Calculated properties

clean Mo(110) surface, surface Mo atom (bonded to H and 10 Mo, and to Si of the adsorbate; level with the adsorbate-free surface's top heavy atom; one of 3 alike) beside intact adsorbed SiH3Cl, coverage 0.89 per nm² by r²SCAN+rVV10 (remark: at best metastable, as a reacted form is lower) -> bond length Mo-H 1.81 Å, shortest bond length Mo-Mo 2.70 Å, longest bond length Mo-Mo 3.19 Å, bond length Mo-Si (to the adsorbate) 2.49 Å